Calculated properties

copper (Cu) [Fm-3m, No. 225], F adatom on the (111) surface, surface: vicinal (332) (unreconstructed), step: B (close-packed, triangular microfacet), terrace width: 11.7 Å, coverage: 1 F/7.6 Å of step, site: mid-terrace hcp hollow, coordination: 3 Cu_terrace; PBEsol (remark: not checked against measurements); relative energy ΔE with respect to the most favorable terrace site 0.03 eV